First-principles data

tetragonal LaRuRhGa2 (space group I-4m2, #119) by DFT (r2SCAN) => electrons per atom (filled shells, Rh 4d) 8.4, band centre from the Fermi level (filled shells, Rh 4d) -2.50 eV, electrons per atom (filled shells, Ga 4s) 1.1, band centre from the Fermi level (filled shells, Ga 4s) -6.96 eV, electrons per atom (filled shells, Ga 4p) 2.1, band centre from the Fermi level (filled shells, Ga 4p) -2.77 eV
monoclinic Ag2IrO5 (space group C2/c, #15) by DFT (r2SCAN) => electrons per atom (filled shells, Ag 4d) 9.5, band centre from the Fermi level (filled shells, Ag 4d) -3.18 eV, electrons per atom (filled shells, Ir 5d) 6.1, band centre from the Fermi level (filled shells, Ir 5d) -5.21 eV, electrons per atom (filled shells, O 2p) 4.8, band centre from the Fermi level (filled shells, O 2p) -3.79 eV
orthorhombic La3Cu2Au3 (space group Cmcm, #63) by DFT (r2SCAN) => electrons per atom (filled shells, La 5d) 2.3, band centre from the Fermi level (filled shells, La 5d) -2.36 eV, electrons per atom (filled shells, La 4f) 0.2, band centre from the Fermi level (filled shells, La 4f) -2.23 eV, electrons per atom (filled shells, Cu 3d) 9.7, band centre from the Fermi level (filled shells, Cu 3d) -2.87 eV
monoclinic C16H18Br2Sn (space group P2_1, #4) by r2SCAN+rVV10 => electrons per atom (filled shells, Br 4p) 5.4, band centre from the valence band top (filled shells, Br 4p) -1.46 eV
orthorhombic CsMnN2 (space group Cmce, #64) by DFT (r2SCAN) => electrons per atom (filled shells, Cs 5p) 5.9, band centre from the Fermi level (filled shells, Cs 5p) -8.97 eV, electrons per atom (filled shells, Mn 3d) 5.2, band centre from the Fermi level (filled shells, Mn 3d) -3.74 eV, electrons per atom (filled shells, N 2p) 4.1, band centre from the Fermi level (filled shells, N 2p) -3.80 eV
orthorhombic CuCN2 (space group Cmcm, #63) by DFT (r2SCAN) => electrons per atom (filled shells, Cu 3d) 9.4, band centre from the valence band top (filled shells, Cu 3d) -2.62 eV, electrons per atom (filled shells, C 2p) 1.9, band centre from the valence band top (filled shells, C 2p) -5.87 eV, electrons per atom (filled shells, N 2p) 4.0, band centre from the valence band top (filled shells, N 2p) -4.96 eV
rhombohedral ScAuAl4Ge2 (space group R-3m, #166) by DFT (r2SCAN) => electrons per atom (filled shells, Sc 3d) 1.8, band centre from the Fermi level (filled shells, Sc 3d) -2.51 eV, electrons per atom (filled shells, Au 5d) 9.5, band centre from the Fermi level (filled shells, Au 5d) -6.95 eV, electrons per atom (filled shells, Al 3p) 2.1, band centre from the Fermi level (filled shells, Al 3p) -4.66 eV
monoclinic CrSnO4 (space group C2/m, #12) by r2SCAN+U => electrons per atom (filled shells, Cr 3d) 3.9, band centre from the valence band top (filled shells, Cr 3d) -3.14 eV, electrons per atom (filled shells, Sn 5s) 0.6, band centre from the valence band top (filled shells, Sn 5s) -7.15 eV, electrons per atom (filled shells, Sn 5p) 0.8, band centre from the valence band top (filled shells, Sn 5p) -4.64 eV
monoclinic K3NaAg2As2 (space group Pm, #6) by r2SCAN+rVV10 => electrons per atom (filled shells, As 4p) 4.5, band centre from the valence band top (filled shells, As 4p) -1.10 eV
orthorhombic Mg2RuB6 (space group Pbam, #55) by DFT (r2SCAN) => electrons per atom (filled shells, Ru 4d) 7.2, band centre from the Fermi level (filled shells, Ru 4d) -2.87 eV, electrons per atom (filled shells, B 2p) 2.7, band centre from the Fermi level (filled shells, B 2p) -4.14 eV
trigonal AgCrIO6 (space group P-31c, #163) by DFT (r2SCAN) => electrons per atom (filled shells, O 2p) 4.8, band centre from the Fermi level (filled shells, O 2p) -3.83 eV
tetragonal Ba2Ir2GeSi (space group P4mm, #99) by r2SCAN+rVV10 => electrons per atom (filled shells, Ge 4p) 3.2, band centre from the Fermi level (filled shells, Ge 4p) -3.42 eV, electrons per atom (filled shells, Si 3p) 3.1, band centre from the Fermi level (filled shells, Si 3p) -3.51 eV
Ca2YFe4SbO12 (space group P-1) by r2SCAN+U => electrons per atom (filled shells, Sb 5p) 1.0, band centre from the valence band top (filled shells, Sb 5p) -5.31 eV, electrons per atom (filled shells, O 2p) 5.2, band centre from the valence band top (filled shells, O 2p) -2.70 eV
tetragonal GeSe (space group I4/m, #87) by r2SCAN+rVV10 => electrons per atom (filled shells, Ge 4s) 1.8, band centre from the valence band top (filled shells, Ge 4s) -6.64 eV, electrons per atom (filled shells, Ge 4p) 2.0, electrons per atom (filled shells, Se 4p) 4.3, band centre from the valence band top (filled shells, Se 4p) -2.76 eV
monoclinic AgBiGe2S6 (space group C2/c, #15) by DFT (r2SCAN) => electrons per atom (filled shells, Ag 4d) 9.8, band centre from the valence band top (filled shells, Ag 4d) -2.94 eV, electrons per atom (filled shells, Bi 6s) 2.0, band centre from the valence band top (filled shells, Bi 6s) -10.33 eV, electrons per atom (filled shells, Bi 6p) 2.1, electrons per atom (filled shells, Ge 4s) 1.2
monoclinic Na2AcIrO6 (space group P2_1/c, #14) by DFT (r2SCAN) => electrons per atom (filled shells, Ac 6d) 1.1, band centre from the valence band top (filled shells, Ac 6d) -3.06 eV, electrons per atom (filled shells, Ac 5f) 0.5, band centre from the valence band top (filled shells, Ac 5f) -2.43 eV, electrons per atom (filled shells, Ir 5d) 5.8, band centre from the valence band top (filled shells, Ir 5d) -5.61 eV
trigonal Rb3K(SeO3)2 (space group P-3m1, #164) by DFT (r2SCAN) => electrons per atom (filled shells, O 2p) 5.0, band centre from the valence band top (filled shells, O 2p) -1.94 eV
triclinic HgZn2NpO6 (space group P-1, #2) by DFT (r2SCAN) => electrons per atom (filled shells, Hg 5d) 9.7, band centre from the valence band top (filled shells, Hg 5d) -5.99 eV, electrons per atom (filled shells, Zn 3d) 9.9, band centre from the valence band top (filled shells, Zn 3d) -4.95 eV, electrons per atom (filled shells, Np 6d) 1.7, band centre from the valence band top (filled shells, Np 6d) -3.78 eV
monoclinic CeMn2I8 (space group C2/m, #12) by r2SCAN+U+rVV10 => electrons per atom (filled shells, Ce 5d) 2.1, electrons per atom (filled shells, Ce 4f) 1.1, band centre from the valence band top (filled shells, Ce 4f) -0.69 eV, electrons per atom (filled shells, Mn 3d) 5.3, band centre from the valence band top (filled shells, Mn 3d) -3.84 eV, electrons per atom (filled shells, I 5p) 5.3
orthorhombic Cu2SnSe2S (space group Cmc2_1, #36) by DFT (r2SCAN) => electrons per atom (filled shells, Cu 3d) 9.7, band centre from the Fermi level (filled shells, Cu 3d) -2.19 eV, electrons per atom (filled shells, Sn 5s) 1.4, band centre from the Fermi level (filled shells, Sn 5s) -8.69 eV, electrons per atom (filled shells, Sn 5p) 2.0, electrons per atom (filled shells, Se 4p) 4.7
orthorhombic Ca2Pt2Ga (space group Immm, #71) by DFT (r2SCAN) => electrons per atom (filled shells, Pt 5d) 9.2, band centre from the Fermi level (filled shells, Pt 5d) -3.36 eV, electrons per atom (filled shells, Ga 4s) 1.5, band centre from the Fermi level (filled shells, Ga 4s) -6.60 eV, electrons per atom (filled shells, Ga 4p) 2.6, band centre from the Fermi level (filled shells, Ga 4p) -3.07 eV
tetragonal La2PdO4 (space group P4/ncc, #130) by DFT (r2SCAN) => electrons per atom (filled shells, O 2p) 4.8, band centre from the valence band top (filled shells, O 2p) -2.73 eV
triclinic C10H7CuN7O (space group P-1, #2) by r2SCAN+rVV10 => electrons per atom (filled shells, N 2p) 3.8, band centre from the valence band top (filled shells, N 2p) -3.73 eV, electrons per atom (filled shells, H 1s) 0.6, band centre from the valence band top (filled shells, H 1s) -5.74 eV
orthorhombic MnFeB3 (space group Cmcm, #63) by DFT (r2SCAN) => electrons per atom (filled shells, Mn 3d) 5.7, band centre from the Fermi level (filled shells, Mn 3d) -3.24 eV, electrons per atom (filled shells, Fe 3d) 6.7, band centre from the Fermi level (filled shells, Fe 3d) -3.07 eV, electrons per atom (filled shells, B 2p) 2.7, band centre from the Fermi level (filled shells, B 2p) -6.02 eV
Ti4MnCo5 (space group P4/mmm) by DFT (r2SCAN) => electrons per atom (filled shells, Ti 3d) 2.9, band centre from the Fermi level (filled shells, Ti 3d) -2.39 eV, electrons per atom (filled shells, Mn 3d) 5.7, band centre from the Fermi level (filled shells, Mn 3d) -2.37 eV, electrons per atom (filled shells, Co 3d) 7.8, band centre from the Fermi level (filled shells, Co 3d) -2.48 eV
monoclinic C8H13ClN4O3 (space group C2, #5) by r2SCAN+rVV10 => electrons per atom (filled shells, C 2p) 2.5, band centre from the valence band top (filled shells, C 2p) -5.22 eV, electrons per atom (filled shells, H 1s) 0.6, band centre from the valence band top (filled shells, H 1s) -6.29 eV, electrons per atom (filled shells, O 2p) 4.7, band centre from the valence band top (filled shells, O 2p) -2.41 eV
monoclinic Ca2Zn(BO3)2 (space group C2/m, #12) by DFT (r2SCAN) => electrons per atom (filled shells, Zn 3d) 9.9, band centre from the valence band top (filled shells, Zn 3d) -4.29 eV, electrons per atom (filled shells, B 2p) 1.0, band centre from the valence band top (filled shells, B 2p) -4.70 eV, electrons per atom (filled shells, O 2p) 5.1, band centre from the valence band top (filled shells, O 2p) -2.97 eV
monoclinic TlInBr4 (space group P2/c, #13) by r2SCAN+rVV10 => electrons per atom (filled shells, Tl 6s) 2.0, band centre from the valence band top (filled shells, Tl 6s) -2.98 eV, electrons per atom (filled shells, Tl 6p) 0.8, electrons per atom (filled shells, In 5s) 0.9, band centre from the valence band top (filled shells, In 5s) -5.84 eV, electrons per atom (filled shells, In 5p) 1.4
rhombohedral Mg4RhPt2 (space group R-3m, #166) by DFT (r2SCAN) => electrons per atom (filled shells, Rh 4d) 8.9, band centre from the Fermi level (filled shells, Rh 4d) -1.76 eV, electrons per atom (filled shells, Pt 5d) 9.5, band centre from the Fermi level (filled shells, Pt 5d) -3.16 eV
Sr2PdAs2 (space group C2/m) by r2SCAN+rVV10 => electrons per atom (filled shells, Pd 4d) 9.4, band centre from the Fermi level (filled shells, Pd 4d) -2.99 eV, electrons per atom (filled shells, As 4s) 1.7, band centre from the Fermi level (filled shells, As 4s) -10.35 eV, electrons per atom (filled shells, As 4p) 4.3, band centre from the Fermi level (filled shells, As 4p) -2.21 eV
trigonal Se (space group P3_221, #154) by r2SCAN+rVV10 => electrons per atom (filled shells, Se 4p) 4.1, band centre from the valence band top (filled shells, Se 4p) -2.99 eV
BaMgGa (space group P-62m) by DFT (r2SCAN) => electrons per atom (filled shells, Ba 5p) 5.9, band centre from the Fermi level (filled shells, Ba 5p) -13.66 eV, electrons per atom (filled shells, Ga 4s) 1.7, band centre from the Fermi level (filled shells, Ga 4s) -5.66 eV, electrons per atom (filled shells, Ga 4p) 3.3, band centre from the Fermi level (filled shells, Ga 4p) -1.14 eV